First-principles data

Calculations on As2BaCoNi (I-4m2, No. 119) with DFT-LDA (remark: doubtful: it includes the strain energy of another functional's geometry) yield an energy of formation of -0.65 eV per atom.